Computed values

HSE06 run on HfZrO4 [Pc], Mg on Hf's site next to a vacancy of O, polar orthorhombic phase, Hf and Zr in alternate (001) planes, charge -1, spin 1/2, on the O site with 2 Hf and 1 Zr at a mean 2.11 Å, about C1 symmetry, nucleus: Zr with 6 O at 2.02 to 2.23 Å, with the most spin finished: atomic f spin population ρ_f (PAW sphere) = 0.001 electrons